First-principles data

| Crystal | Symmetry | Method | Result |
|---|---|---|---|
| SrY3Ru | Pmma | r²SCAN | electric field gradient V_zz at Sr 1.62 ×10²¹ V/m²; (V_xx − V_yy)/V_zz at the Sr site 0.81; size of the Sr NMR quadrupolar coupling C_Q 11.9 MHz; highest-frequency Sr NQR line 1.88 MHz; electric field gradient V_zz at Ru -10.2 ×10²¹ V/m²; (V_xx − V_yy)/V_zz at the Ru site 0.21 |
| Li2LaPuO2Se2 | P4mm | r²SCAN | electric field gradient V_zz at Li 0.033 ×10²¹ V/m²; (V_xx − V_yy)/V_zz at the Li site 0.76; size of the Li NMR quadrupolar coupling C_Q 0.032 MHz; highest-frequency Li NQR line 0.018 MHz; electric field gradient V_zz at La 8.45 ×10²¹ V/m²; (V_xx − V_yy)/V_zz at the La site 0.20 |